r2SCAN gives O vacancy near the amorphous SiO2/amorphous InGaZnO4 interface (1.5 Å into the amorphous SiO2 from interface 2, at a site bonded to 2 Si, Fermi level at the VBM of amorphous InGaZnO4, against O2 molecules) (remark: one site in one model; includes a wider rearrangement of the stack; not converged with the cell's size; not checked against measurements) a formation energy (q = +2) of -0.97 eV. transition-state theory on rev-vdW-DF2//r2SCAN+rVV10 gives MoCl5 adsorbed on a full inhibitor layer of trichloro(propyl)silane (bound by Si(nPr)Cl3 → SiC3H7* + 3 Cl*; 2.0 per nm²) on bare (110) face of molybdenum (1.54 nm² cell, gas at 10 Pa) (remark: not checked against measurements; the inhibitors move aside, over an unknown barrier; with estimated vibrations) a log10 θ_mol,eq (fractional, non-reactive) at 400 °C of -2.1.